HSE06 hybrid DFT gives LuRu (Pm-3m) a density of states within about 0.2 eV of the Fermi level of 0.475 states/eV per atom and a mean Fermi velocity of 8.998 10⁵ m/s. DFT (PBEsol) gives WRuN2 (P3m1, no. 156) a bulk modulus of 293 GPa.